Within r2SCAN+D3(BJ), YClAt2 (R3m) is found to have a formation enthalpy of -1.83 eV per atom.
Within N12, KBaAs (P-62m) (on the lattice of KBaSb) is found to have an elastic stiffness c11 of -9.63 GPa, an elastic stiffness c12 of 40.01 GPa, an elastic stiffness c13 of 3.47 GPa, an elastic stiffness c33 of 27.17 GPa and an elastic stiffness c44 of 4.78 GPa.
Within HSE12s, PbTlSbBr₆ (P312) is found to have a m_e* of 0.49 mₑ.
Within DFT (LDA), trichloromethane (P6₃) (under 8 GPa) is found to have a m_e* of 1.04 mₑ.